According to HISS, an O monovacancy next to C replacing Si in alpha-quartz silicon dioxide (μ_tot(q = -2) = 0 μB, μ_tot(q = -3) = 1 μB, q = -2 in a metastable atomic configuration) (remark: it has rearranged away from the named sites; an unsure charge correction; one vibration describes it poorly; from an extrapolated curve; such barriers missed their lab check, and real ones can be far lower) has a non-radiative electron-capture barrier by Marcus theory, starting from charge state -2 of 0.62 eV.
According to PBEsol on HSE06 geometries, Sr on Hf's site next to Ti on Hf's site in monoclinic HfO2 in P21/c (charge -1, spin 1/2, about C1 symmetry, nucleus: O with 1 Ti at 1.86 Å, 1 Hf at 2.12 Å, 1 O at 2.12 Å and 1 Sr at 2.50 Å, 2.12 Å from the atom with the most spin) (remark: this charge is never the stable one) has an a_iso(¹⁷O) of -41.1 MHz, an anisotropic ¹⁷O hyperfine coupling constant b (A∥ = a + 2b) of -55.0 MHz, an eQV_zz/h at the ¹⁷O nucleus of -4.97 MHz and an integrated spin magnetization in the atom's Voronoi volume of 0.355 electrons.